DFT results

HgCd₃STe₃ in R3m, #160 by r2SCAN => theoretical minimum direct band gap 0.217 eV
KGaSnS₄ in I-4, #82 by PBEsol => bulk modulus B0 19 GPa
NaRb₂TeF in P4/mmm, #123 by PBEsol+D3(BJ) => formation energy per atom -1.66 eV/atom
KMg₄Sb₃ in P4/mmm, #123 by LDA => directional harmonic mean hole mass ⟨1/mh*⟩⁻¹ 0.409 m_0, second-order elastic constant C11 66.45 GPa, second-order elastic constant C12 12.68 GPa, second-order elastic constant C13 11.82 GPa, second-order elastic constant C33 44.10 GPa
AgAuS in P2₁/m, #11, (100)-plane biaxial strain: +1% by rVV10 (remark: without LO-TO splitting) => highest Γ-point phonon frequency 292 cm^-1
CoGaF₆ in R-3, #148 by SCAN+rVV10 => net spin moment 0.50 μB per atom
Hf3TaO in Pm-3m, +4.5% uniaxial strain along [110], other dimensions held by r2SCAN => lowest zone-center optical phonon frequency (negative if imaginary) 93.46 cm^-1
Zr₄CoAg in P4/mmm, #123 by r2SCAN => net spin moment 0.19 μB per atom
VNi in P21/m, +0.8% uniaxial strain along [010] by LDA => average DOS within approximately ±0.2 eV of the Fermi level 1.247 states/eV per atom, mean Fermi speed 2.484 10⁵ m/s, E(ε) − E(0) 0.748 meV/atom, stress along the uniaxial loading direction (positive for tension) 2.548 GPa
Rb₅CuO₂Te in P4/mmm, #123 by mBEEF => conduction-band effective mass 0.69 m_0
Ga7P3N3Sb in R3m by WC => theoretical band gap 0.00 eV
Hf₄SnPbAs₆ in I-42m, #121, (100)-plane biaxial strain: +1.6% by SevenNet-l3i5 (machine-learned potential) (remark: without LO-TO splitting) => highest Γ-point phonon frequency 226 cm^-1
In₄BiSb₂Se in I-42m, #121, (100)-plane biaxial strain: -1% by HSE06 => cell volume per atom 35.6 Å^3/atom
ScAuGe in F-43m, #216, [111] axis strained uniaxially by -0.8% by PBEsol on HSE06 bands with spin–orbit coupling => 300 K electron mobility averaged over x, y and z 189.7 cm²/(V s), electron mobility along the stress direction at 300 K 184.2 cm²/(V s), electron mobility μe at 300 K averaged over directions normal to the stress axis 192.5 cm²/(V s), μh (300 K, directional average) 1002 cm²/(V s), μh along the stress axis at 300 K 1557 cm²/(V s), 300 K mobility of holes averaged over directions perpendicular to the stress 724.1 cm²/(V s)
B3 MgSe, (001)-plane biaxial strain: -1.5% by r²SCAN+D3(BJ) => E(ε) − E(0) 1.757 meV/atom, average of the two in-plane principal stresses (tension taken as positive) -0.741 GPa
MgRhNi₂C in P4/mmm, #123, in the unit cell of MgCoNi₂C by r2SCAN => theoretical band gap 0.00 eV
NaBiHf₂O₆ in Imm2, #44, [001] axis strained uniaxially by -2% by vdW-DF3-opt1 => theoretical band gap 2.86 eV
Hf₂PtTe₆ in P-3m1, #164 by HISS => theoretical band gap 0.00 eV
Sc₂InN in R-3m, #166 by HISS => cell volume per atom 16.9 Å^3/atom
Sc₂TiZn in P4/mmm, #123 by r²SCAN+rVV10 => cell volume per atom 19.5 Å^3/atom
Au₂In₃ in P-3m1, #164 by MACE-MPA-0 (machine-learned potential) => second-order elastic constant C44 6.73 GPa, Voigt-Reuss-Hill Poisson ratio ν_VRH 0.427, longitudinal sound velocity vl (polycrystalline) 2.311 km s⁻¹, shear sound speed (polycrystalline) 0.825 km s⁻¹, Debye temperature derived from elastic moduli 96.74 K
LaYO₃ in P3m1, #156, (0001)-plane biaxial strain: -0.75% by sX-LDA => theoretical minimum direct band gap 5.772 eV
SrOs₂O₆ in P-31m, #162 by PBEsol => formation energy per atom -1.53 eV/atom
B2 NiAl in Pm-3m, #221, uniaxially strained by +2% along [110], zero transverse strain by PBEsol => lowest zone-center optical phonon frequency (negative if imaginary) 277.6 cm^-1
Ca₂Ag in I4/mcm, #140 by PET-OMat-S (machine-learned potential) => formation energy per atom -0.25 eV/atom
Sc₃NiPt₂ in P-3m1, #164 by LDA => formation energy per atom -1.01 eV/atom
Nb₃Zn₂ in I4/mmm, #139 by r²SCAN+SOC => cell volume per atom 16.8 Å^3/atom
ScPtGa in P-6m2, #187 by LAK => cell volume per atom 18.1 Å^3/atom
SeOF2 in P1, at 1 GPa by rVV10 => maximum distance from O to its first-shell neighbors 1.618 angstrom, volume change -6.789 %
Rb3Cr3SeS5 in Cm by r2SCAN => formation energy per atom -1.20 eV/atom
BaMgB₂O₅ in C2, #5, (100)-plane biaxial strain: -1% by PBEsol+D3(BJ) => theoretical minimum direct band gap 4.641 eV
Ga₂Sc₂AlN₅ in R3m, #160 by HSE06 => conduction-band effective mass 0.40 m_0